First-principles data

SnTaSbO6 [C2, #5]
functional: r2SCAN
static dielectric constant: 22.5

CdHg3S2Te2 [Amm2]
functional: LDA
remark: without LO-TO splitting
ω_max(Γ): 256 cm^-1

PdAu3Zn4 [P4/mmm]
functional: PET-OMAD-S (machine-learned potential)
formation energy: -0.32 eV per atom

SrLi2SiTe4 [I222, #23]
functional: r2SCAN
remark: without LO-TO splitting
ω_max(Γ): 356 cm^-1

Zn3AsCl2I [Pm, #6], cell parameters taken from Zn3PCl2I
functional: r2SCAN
static dielectric constant: 8.3

ScHfMo4 [F-43m, #216], under 5 GPa
functional: PBEsol
remark: without LO-TO splitting
ω_max(Γ): 350 cm^-1

CoNiGeSi3 [R3m, #160], uniaxial strain ε = +1.6% along [0001]
functional: r2SCAN
lattice parameter along the a axis: 3.799 angstrom
c: 19.11 angstrom
mass per unit volume: 5.724 g/cm3
average nearest-neighbor distance: 2.314 angstrom
shortest Ni–neighbor distance in the first coordination shell: 2.349 angstrom
distance from nickel to the furthest atom in its first coordination sphere: 2.518 angstrom

CdZn2Se3 [P3m1, #156], under 3 GPa
functional: r2SCAN
mean atomic volume: 23.6 Å³/atom

V4FeW3 [Im-3m, #229]
functional: PBEsol
polycrystalline transverse sound velocity: 3.008 km/s
Debye temperature (elastic): 420.4 K

Cs2Ga2Br3Cl3 [P1, #1]
functional: PBEsol
bulk modulus B: 8 GPa

CdMg5S5Se [P3m1, #156]
functional: PBEsol
calculated E_gap: 2.16 eV

Na2TlNbO4 [I-42m, #121], biaxially strained by -2% in the (001) plane
functional: GAM
mean atomic volume: 17.9 Å³/atom

SnGeSeTe [P21/m, #11]
functional: r²SCAN+rVV10
calculated E_gap: 0.56 eV

RbAgTiF6 [P312, #149]
functional: BEEF-vdW
calculated E_g (direct): 2.830 eV

In7P2As2Sb3 [R3m, #160], uniaxial strain ∥ [0001]: +2.4%, transverse dimensions constant
functional: PET-OMat-S (machine-learned potential)
remark: without LO-TO splitting
ω_max(Γ): 273 cm^-1

Ba4Sc4AsP3 [I4mm, #107]
functional: r2SCAN
mass per unit volume: 3.795 g/cm3
average nearest-neighbor distance: 2.928 angstrom
lattice parameter along the a axis: 6.063 angstrom
c: 21.35 angstrom
mean interatomic distance between arsenic and its 4 nearest neighbouring atoms: 2.773 angstrom
mean interatomic distance between phosphorus and its 4 nearest neighbouring atoms: 2.684 angstrom

MgRuPdIn [F-43m, #216]
functional: HSE06
mean atomic volume: 15.9 Å³/atom

MgPbSn4Se6 [P2/m, #10]
functional: SevenNet-l3i5 (machine-learned potential)
mean atomic volume: 27.2 Å³/atom

AgBa2TlI6 [R3, #146]
functional: PBEsol+D3
remark: doubtful
electron effective mass: 0.69 m₀

orthorhombic chromium monoboride, [100], [010] shear strain component = +2.4%
functional: SCAN+rVV10
density of electronic states g(E) within roughly 0.2 eV on either side of the Fermi level: 0.593 states/eV per atom
mean magnitude of the group velocity on the Fermi surface: 3.646 10⁵ m/s
elastic strain energy: 3.434 meV atom⁻¹
shearing stress (τ): 5.596 GPa

K2HgSnSe4 [I-42m], +3% biaxial strain in the (001) plane, other dimensions held
functional: r2SCAN
calculated E_g (direct): 1.993 eV

ZrAg5Sb [P4/mmm]
functional: AM05
mean atomic volume: 19.9 Å³/atom

YNiSi [P4/nmm, #129]
functional: r2SCAN
mass per unit volume: 5.498 g/cm3
average nearest-neighbor distance: 2.535 angstrom
lattice parameter along the a axis: 4.067 angstrom
c: 6.417 angstrom
average nearest-neighbor distance at the 4-coordinate Ni site: 2.370 angstrom

Lu2OSeF2 [R-3m, #166]
functional: PBEsol
remark: without LO-TO splitting
ω_max(Γ): 530 cm^-1